DFT results

At the HSE06 + SOC level, CB electrons in MgHfF6 (R-3) shows a highest power factor over relaxation time (300 K) of 2.9 ×10¹⁰ W/(m K² s), a highest power factor over relaxation time (600 K) of 7.9 ×10¹⁰ W/(m K² s) and a highest power factor over relaxation time (900 K) of 12 ×10¹⁰ W/(m K² s).
At the r2SCAN+rVV10 level, Sr2RhN (P4/mmm) shows a states at Fermi level of 0.46 per eV per atom and an unenhanced Sommerfeld coefficient of 4.32 mJ/(mol K²).
At the r2SCAN+rVV10 with HSE06 band edges level, P21/c XeF3(010) on Fm-3m PbSe(100) (remark: this method missed its lab check) shows a conduction offset (film less substrate) of 2.27 eV.
According to HSE06 + SOC, valence-band holes in Ga2TeSe4 (I4/m) has a Seebeck coefficient at 300 K (doping 1e+18 per cm³) of 587 μV/K, a Seebeck coefficient at 300 K (doping 1e+19 per cm³) of 390 μV/K, a Seebeck coefficient at 300 K (doping 1e+20 per cm³) of 202 μV/K and a Seebeck coefficient at 300 K (doping 1e+21 per cm³) of 88 μV/K.
According to DFT (r2SCAN), the 193Ir Mössbauer spectrum of La2Rh3IrSi4 (P-4m2) has a quadrupole splitting (Ir) of -1.14 mm/s, a field gradient Vzz (Ir) of -7.36 ×10²¹ V/m² and a field gradient's asymmetry (Ir) of 0.00.
At the DFT (r2SCAN) level, BaIr2Ga3 (Cmcm) shows a quadrupole coupling size (Ir) of 446 MHz and a highest NQR line (Ir) of 224 MHz.
At the r2SCAN + SOC level, Ti3CoN (Cmcm) shows a magnetic anisotropy constant of 0.020 MJ/m³ and a magnetic anisotropy energy of 0.0080 meV per magnetic atom.
According to r2SCAN + SOC, LiCrHfS4 (Imma) has a magnetic anisotropy constant of 0.0057 MJ/m³ and a magnetic anisotropy energy of 0.0049 meV per magnetic atom.
At the r2SCAN+U level, AgFe(SeO4)2 (C2/m) shows a rms displacement at 298 K (Fe, a) of 0.088 Å.
At the DFT (r2SCAN) level, FePt (Pmma) shows a states at Fermi level with spin-orbit coupling of 0.53 per eV per atom.
According to DFT (r2SCAN), TaIrAl2 (P4/mmm) has a quadrupole coupling size (Ir) of 269 MHz and a highest NQR line (Ir) of 134 MHz.
According to DFT (r2SCAN), ScFe4B2 (Cmmm) has a spin wave stiffness of 354 meV Å² and an exchange stiffness of 16 pJ/m.
According to DFT (r2SCAN), a neutral O vacancy in pyrochlore iridate Y2Ir2O7 (Wyckoff position 48f (0.41, 0.12, 0.12), in the O-rich limit) has a formation energy of 3.95 eV.
According to DFT (r2SCAN), Au6InO8Cl (Fm-3m) has a field gradient Vzz (Au) of 14.4 ×10²¹ V/m², a field gradient's asymmetry (Au) of 0.49, a quadrupole coupling size (Au) of 190 MHz and a highest NQR line (Au) of 98.6 MHz.
At the DFT (r2SCAN) level, Cu2AuZn2 (C2/m) shows a quadrupole coupling size (Au) of 162 MHz and a highest NQR line (Au) of 81.5 MHz.
At the r2SCAN+rVV10 level, Hg2ZnBr6 (C2/c) shows a field gradient Vzz (Hg) of -30.0 ×10²¹ V/m², a field gradient's asymmetry (Hg) of 0.39, a quadrupole coupling size (Hg) of 281 MHz and a highest NQR line (Hg) of 144 MHz.
At the DFT (r2SCAN) level, ScPtIn4 (Cmcm) shows a field gradient Vzz (Pt) of 7.05 ×10²¹ V/m² and a field gradient's asymmetry (Pt) of 0.06.
According to r2SCAN+rVV10, rhombohedral TlBiTe2(01-12) on an orthorhombic Sr3P4(100) substrate has a work of separation of 0.97 J/m² and an interface dipole of 0.52 eV.
At the DFT (r2SCAN) level, V2Al3 (P4/m) shows an energy above hull of 82 meV/atom.
According to hybrid DFT (HSE06), an O vacancy in ScVO4 (Cmcm) (Wyckoff site 8f, x = 0, y = 0.24, z = 0.04) (remark: further charges may be stable) has a transition level above valence band (+1/0) of 3.30 eV and a transition level below conduction band (+1/0) of 1.33 eV.
At the r2SCAN with HSE06 band edges level, C on Zr's site in ZrO2 (Pca21) (in the growth that favours it most) (remark: further charges may be stable) shows a formation energy with Fermi level at valence band top (charge -2) of 10.21 eV.
At the DFT (r2SCAN) level, Fe2CoPt (P4/mmm) shows a field gradient Vzz (Pt) of 3.40 ×10²¹ V/m² and a field gradient's asymmetry (Pt) of 0.00.
According to r2SCAN + SOC, MnSb3 (Pnma) has an orbital moments (spins along a, Mn) of 0.032 μB and an orbital moments (spins along c, Mn) of 0.032 μB.
At the r2SCAN + SOC level, CoIr6Zn (C2/m) shows a magnetic anisotropy constant of 0.53 MJ/m³ and a magnetic anisotropy energy of 0.37 meV per magnetic atom.
According to r2SCAN + SOC, MnF3 (P321) has a magnetic anisotropy constant of -0.0084 MJ/m³ and a magnetic anisotropy energy of -0.0025 meV per magnetic atom.
According to r2SCAN + SOC, Ni3Rh (C2/m) has a magnetic anisotropy constant of 0.60 MJ/m³, a magnetic anisotropy energy of 0.043 meV per magnetic atom, a magnetic anisotropy field of 1.9 T, a magnetic hardness parameter of 1.07 and a bound on the energy product of 130 kJ/m³.
At the r2SCAN with HSE06 band edges level, the Cd self-interstitial in ordered Hg0.5Cd0.5O (R-3m) (chemical potentials set by the host's decomposition products) (remark: further charges may be stable) shows a formation energy with Fermi level in mid gap of 2.52 eV.
At the DFT (r2SCAN) level, the 197Au Mössbauer spectrum of Au6GaSn (R-3) shows a quadrupole splitting (Au) of -1.73 mm/s and a field gradient Vzz (Au) of -14.5 ×10²¹ V/m².
According to DFT (r2SCAN), Y3FeTe (P21/m) (remark: With all its spins parallel, the crystal lies 28 meV per spin above this order in r2SCAN+rVV10, which is far more than in the model. So its spins don't follow the model, and none of these values can be relied on) has a Neel temperature of 361 K, a mean field temperature of 696 K, a Curie Weiss temperature of 588 K, a magnon bandwidth of 518 meV and a fastest magnon speed of 30 km/s.
According to DFT (r2SCAN), a neutral Ge vacancy in ordered Sn0.75Ge0.25O2 (Immm) (Ge-rich) has a formation energy of 11.57 eV.
At the r2SCAN with HSE06 band edges level, interstitial B in PrBO3 (Pnma) (in the growth that favours it most) (remark: further charges may be stable) shows a formation energy with Fermi level at valence band top (charge +3) of -7.23 eV, a formation energy with Fermi level at valence band top (charge +2) of -3.54 eV and a formation energy with Fermi level at valence band top (charge +1) of 0.14 eV.
At the DFT (r2SCAN) level, Mg8Ag2Au (C2/m) shows an elastic constant (C46) of 2.0 GPa.